{"compound": "the reaction CHCC(C)CHCHC* + O* → CCHCHC(C)CC* + OH* on Ir(211)", "method": "rev-vdW-DF2", "remark": "not checked against measurements", "ΔEr (each adsorbed species calculated separately) [eV]": 0.32}
{"compound": "reaction AlH2(Me-amd)* → AlH(Me-amd)* + H* on Al-terminated RuAl(100)", "system": "Me-amd: N,N'-dimethylacetamidinate", "method": "rev-vdW-DF2", "remark": "this method puts whole depositions too far uphill", "ΔEr (each adsorbed species calculated separately) [eV]": 0.55}
{"compound": "hydroxylated wurtzite ZnO(0001) with 5.6×10¹⁴ cm⁻² bridging OH groups", "system": "reaction O-ZnEt* + O3 → O-Zn(CH2CH2-OOOH)* (oxidant's insertion; following O-H* + ZnEt2 → O-ZnEt* + C2H6; the grafted Zn is bonded to one O and one OH of the surface), 1.08 nm² supercell", "method": "rev-vdW-DF2//r²SCAN+rVV10", "remark": "not checked against measurements; the polar slab has an unscreened field", "reaction energy ΔE, separated reactants → product [eV]": -2.06, "reaction energy at the most stable site found, from separated reactants to product [eV]": -2.56}
{"compound": "amorphous Al2O3 with 7.2 OH per nm²", "system": "reaction O-[C3H9Si]* + MoF6 → O-MoF5* + [C3H9Si]F at a full inhibitor layer of (dimethylamino)trimethylsilane (bound by SiMe3(NMe2) + H* → SiC3H9* + C2H7N; 2.7 per nm²), less one molecule per cell,, 1.11 nm² cell", "method": "rev-vdW-DF2//r²SCAN+rVV10", "remark": "not checked against measurements; one patch of a glass that a learned potential made; the slab has a lower form", "adsorbed-product state energy with respect to the isolated reactants [eV]": -1.33, "reaction energy including product desorption, relative to the separated reactants [eV]": -0.99}